DFT results

With rev-vdW-DF2//r²SCAN+rVV10, we obtain for the removal of one surface atom as H2O(g) on HCl-exposed hydroxylated wurtzite ZnO(0001) surface (initially 5.6 bridging OH per nm², 0.9 HCl per nm² adsorbed) (1.08 nm² cell) (remark: not checked against measurements; a rebuilt layer, which a real surface needn't reach; an upper bound; the polar slab has an unscreened field) a ΔE$_{rem}$ (minimum over sites found, any ligands supplied by the surface) of 1.22 eV. With a collision-limit estimate on ωB97M-V//PBE0-D3(BJ), we obtain for the gas-phase reaction AlH3(PMe3) → AlH3 + PMe3 (remark: not checked against measurements) an upper-bound log10 k(p→∞) at 200 °C, with k in s⁻¹ of 5.4, an upper-bound log10 k(p→∞) at 300 °C, with k in s⁻¹ of 7.4 and an upper-bound log10 k(p→∞) at 400 °C, with k in s⁻¹ of 8.8. Calculations on one Y atom on free-standing monolayer h-BN with a four-atom hole (one N and its three neighbours) with rev-vdW-DF2 on r²SCAN+rVV10 geometries (remark: not checked against measurements; leaving the opening costs more) yield an activation energy for penetration of the sheet from the site where it lands of 0.00 eV. With r²SCAN-D4/SMD//B3LYP-D4 with no outer waters, we obtain for the aqueous conversion of [Ce(C3H3O4)(H2O)7]²⁺ (capped square antiprismatic, doublet, ligand bound by 2 carboxyl O, protonated at carboxyl O) to [Ce(C3H3O4)(H2O)8]²⁺ (tricapped trigonal prismatic, doublet, ligand bound by 1 carboxyl O, protonated at carboxyl O) (balanced by liquid water; ligand, in any protonation state: malonate) (remark: not checked against measurements; Ce's f orbital was held fixed, which can move it by several kJ/mol) a standard Gibbs energy difference (products − reactants) at 25 °C of 1.4 kJ mol⁻¹.